DFT results

r²SCAN gives Nb18ZnSi6C5 [No. 12] (NSP calculation) a density of 7.33 g/cm³, a cohesive energy of 6.69 eV/atom and a states at Fermi level of 0.39 per eV per atom.

r²SCAN gives Ba2La3Si7 [No. 189] a density of 4.72 g/cm³, an energy above competing phases of 14 meV/atom, a cohesive energy of 4.71 eV/atom and a states at Fermi level of 0.52 per eV per atom.

r²SCAN gives HfMoSb4 [Cm] a density of 9.12 g/cm³, an energy above competing phases of -5 meV/atom, a cohesive energy of 3.93 eV/atom and a states at Fermi level of 0.07 per eV per atom.

r²SCAN predicts that CaYCuAs2 [P63mc] has a density of 5.20 g/cm³, an energy above competing phases of 25 meV/atom, a cohesive energy of 4.44 eV/atom and a states at Fermi level of 0.02 per eV per atom.

r²SCAN predicts that Li2ZnGeO4 (lithium zinc orthogermanate) [No. 7] has a density of 4.14 g/cm³, an energy above competing phases of -30 meV/atom and a cohesive energy of 4.50 eV/atom.

r2SCAN+rVV10 gives Cu2ZnSnS4 [I-42m] a density of 4.66 g/cm³, an energy above competing phases of 6 meV/atom and a cohesive energy of 3.79 eV/atom. Experiment gives it a density of 4.567 g/cm³ (kesterite, powder, X-ray density, X-ray diffraction).

r²SCAN predicts that Gd12Nb3VO28 [C2/m] has a density of 7.47 g/cm³, an energy above competing phases of 24 meV/atom and a cohesive energy of 6.95 eV/atom.

r2SCAN+rVV10 gives Ba3Al2O6 [No. 139] a density of 5.80 g/cm³, an energy above competing phases of 124 meV/atom and a cohesive energy of 5.92 eV/atom.

rev-vdW-DF2 predicts that YZnC [Cmcm] has a density of 5.92 g/cm³, an energy above competing phases of 219 meV/atom and a states at Fermi level of 0.45 per eV per atom.

r²SCAN predicts that Gd5Te7 [C2/m] has a density of 6.61 g/cm³, an energy above competing phases of 1 meV/atom and a cohesive energy of 4.65 eV/atom.

r2SCAN+rVV10 predicts that Tb2PbTe [No. 141] has a density of 9.05 g/cm³, an energy above competing phases of -24 meV/atom and a states at Fermi level of 0.15 per eV per atom.

PBEsol predicts that Sr2Pb(AsO4)2 [No. 166] has a density of 6.08 g/cm³ and an energy above competing phases of 4 meV/atom.

r2SCAN+rVV10 gives AgMgGaSe3 [No. 8] a density of 4.84 g/cm³, an energy above competing phases of 37 meV/atom and a cohesive energy of 3.48 eV/atom.

r²SCAN gives DyCu2Si2 [No. 139] a density of 7.42 g/cm³, an energy above competing phases of -122 meV/atom and a states at Fermi level of 0.23 per eV per atom.

r²SCAN gives orthorhombic platinum monosilicide a density of 12.29 g/cm³, a cohesive energy of 5.85 eV/atom and a states at Fermi level of 0.223 per eV per atom. Measurements on it find a density of 12.4 g/cm³ (MnP type).

r2SCAN+rVV10 gives SrZrTe3 [No. 62] a density of 5.84 g/cm³, an energy above competing phases of 57 meV/atom, a cohesive energy of 4.48 eV/atom and a states at Fermi level of 0.05 per eV per atom.

r²SCAN gives CaRh6GeP3 [P-6m2] a density of 8.61 g/cm³, an energy above competing phases of 44 meV/atom, a cohesive energy of 5.30 eV/atom and a states at Fermi level of 0.46 per eV per atom.

r²SCAN predicts that CaHgO2 [No. 166] has a density of 6.56 g/cm³ and a cohesive energy of 3.98 eV/atom.

r²SCAN predicts that La2O2(O2) [C2/m] has a density of 6.10 g/cm³, an energy above competing phases of -67 meV/atom and a cohesive energy of 6.35 eV/atom.

r²SCAN predicts that SrCd2As2 [No. 164] has a density of 5.94 g/cm³, an energy above competing phases of -92 meV/atom and a cohesive energy of 2.72 eV/atom.

r²SCAN predicts that Fe3Co4Ge2 [No. 164] has a density of 8.72 g/cm³, an energy above competing phases of 33 meV/atom, a cohesive energy of 4.68 eV/atom and a states at Fermi level of 0.53 per eV per atom.

r²SCAN gives PdCu2Zn5 [No. 139] a density of 8.79 g/cm³, an energy above competing phases of 45 meV/atom and a cohesive energy of 2.61 eV/atom.

r2SCAN+rVV10 predicts that rhombohedral PdAl has a density of 7.79 g/cm³, an energy above competing phases of 6 meV/atom, a cohesive energy of 5.01 eV/atom and a states at Fermi level of 0.21 per eV per atom. Experimentally, PdAl (R-3) has a density of 7.75 g/cm³ (rhombohedral, 298 K, X-ray density, X-ray diffraction).

r²SCAN predicts that Ni2TiO4 (nickel orthotitanate) [No. 65] has a density of 5.27 g/cm³, an energy above competing phases of 95 meV/atom and a cohesive energy of 5.63 eV/atom.

r²SCAN gives ThHf2N4 [Pnma] a density of 11.58 g/cm³, an energy above competing phases of 30 meV/atom and a cohesive energy of 7.27 eV/atom.

r2SCAN+rVV10 predicts that RbTb2Ag3Te5 [Cmcm] has a density of 6.83 g/cm³ and an energy above competing phases of -19 meV/atom.

r²SCAN predicts that AcMg2Si2 [No. 123] has a density of 4.80 g/cm³, an energy above competing phases of -26 meV/atom, a cohesive energy of 3.74 eV/atom and a states at Fermi level of 0.30 per eV per atom.

r2SCAN+rVV10 predicts that YInSe3 [R3m] has a density of 5.11 g/cm³, an energy above competing phases of 25 meV/atom and a cohesive energy of 4.42 eV/atom.

r2SCAN+rVV10 gives InTe2 [No. 12] a density of 6.29 g/cm³, an energy above competing phases of 81 meV/atom and a cohesive energy of 2.83 eV/atom.

r2SCAN+rVV10 gives TiSnO4 [No. 65] a density of 5.71 g/cm³, an energy above competing phases of 22 meV/atom and a cohesive energy of 5.94 eV/atom.

r²SCAN predicts that CoSi15N32 [No. 148] has a density of 4.39 g/cm³, an energy above competing phases of 379 meV/atom and a cohesive energy of 5.31 eV/atom.

r²SCAN predicts that Mn2RhGe3 [No. 65] has a density of 7.43 g/cm³, an energy above competing phases of 122 meV/atom, a cohesive energy of 4.11 eV/atom and a states at Fermi level of 0.36 per eV per atom.